Calculated properties

| Compound | System | Functional | Remark | Result |
|---|---|---|---|---|
| (0001) face of beta-Si3N4 carrying 6.0 NH2 sites and 6.0 NH sites per nm² | band of the wag of CH2 bonded to C and Si (mixed with the rock of CH3 bonded to C; one mode per cell) at the reacting site after the step N-H* + Si(nPr)Cl3 → N-Si(nPr)Cl2* + HCl, cell area 1.5 nm² | r2SCAN+rVV10 | not checked against measurements; the product may have lower forms | infrared intensity (per cell, field normal to the surface) 0.4 km/mol |
| Si(001)-2×1 with adsorbed H on all spectator sites | band of the Ge-Si stretch of SiH3 bonded to Ge (mixed with the motion of the slab's own bonds; one mode per cell) at the reacting site after the step SiH3Cl(g) → SiH3* + Cl* (at neighbouring atoms of two dimers in one row (bare Ge and bare Ge)), cell area 2.4 nm² | DFT (PBEsol) | not checked against measurements; the product may have lower forms | infrared intensity (per cell, field normal to the surface) 0.0 km/mol |
| a-SiO2 surface at a coverage of 4.1 OH/nm² | band of the antisymmetric Si-Cl stretch of Cl bonded to Si (mixed with the skeletal bend at Si bonded to three Cl and O; the lower in wavenumber of 2 such; one mode per cell) at the reacting site after the step O-H* + SiCl4 → O-SiCl3* + HCl, cell area 1.5 nm² | DFT (PBEsol) | not checked against measurements; one small patch, and a learned potential made the glass; the product may have lower forms; rough, from few k-points | infrared intensity (per cell, summed over both in-plane directions) 92 km/mol |
| OH-terminated α-Al2O3(0001) with 15.3 bridging OH nm⁻² | band of the symmetric C-H stretch of CH3 bonded to Si (3 modes per cell) at the reacting site after the step O-H* + SiMe3Cl → O-SiMe3* + HCl, cell area 1.4 nm² | r2SCAN+rVV10 | not checked against measurements; the product may have lower forms | infrared intensity (per cell, field normal to the surface) 8.9 km/mol |
| Ge(100)-(2×1):H with one H bonded to each Ge of every dimer | band of the antisymmetric C-H stretch of CH3 bonded to N (the higher in wavenumber of 2 such; 3 modes per cell) at the reacting site after the step Ge-H* + Hf(NMe2)4 → Ge-Hf(NMe2)3* + HNMe2, cell area 1.3 nm² | r2SCAN+rVV10 | not checked against measurements; this method's intensities are noisy on Si and Ge, and weak ones by twofold or more; the product may have lower forms | infrared intensity (per cell, field normal to the surface) 8.1 km/mol |
| hydroxylated (-111) face of monoclinic-phase HfO2 with singly coordinated OH at 2.3 nm⁻² and bridging OH at 2.3 nm⁻² | band of the bend of CH bonded to two C (mixed with the C-C stretch of CH bonded to two C; skeletal bend at C bonded to two C and N; the 2nd highest in wavenumber of 9 such; one mode per cell) at the reacting site after the step OH* + aniline → NHPh* + H2O, cell area 1.3 nm² | rev-vdW-DF2 | not checked against measurements; the product may have lower forms | infrared intensity (per cell, field normal to the surface) 0.9 km/mol |
| 4H-SiC(0001) with 1 ML of H atop the surface Si atoms | band of the Si-H stretch of SiH bonded to three C (4 modes per cell) at the reacting site after the step Si-H* + MoO2Cl2 → Si-MoO2Cl* + HCl, cell area 1.0 nm² | DFT (PBEsol) | not checked against measurements; the product may have lower forms | infrared intensity (per cell, field normal to the surface) 17 km/mol |
| AlN(10-10) surface with each top-layer Al capped by one NH2 and each top-layer N by one H | band of the symmetric N-H stretch of hydrogen-bonded NH2 bonded to Al (one mode per cell) at the reacting site after the step N-H* + Hf(NMe2)4 → N-Hf(NMe2)3* + HNMe2, cell area 0.9 nm² | r2SCAN+rVV10 | not checked against measurements; noisy force constants; the product may have lower forms | infrared intensity (per cell, field normal to the surface) 2.2 km/mol |